Calculated properties

Mg₃Se₂Te (No. 186) by PBEsol -> directional harmonic mean hole mass ⟨1/m_h*⟩⁻¹ 0.532 m_e
MgCl2 (P42/mnm), +1% biaxial strain in the (001) plane by SCAN -> calculated band gap 5.53 eV [measured: unstrained MgCl2 (R-3m): band gap = 9.2 eV]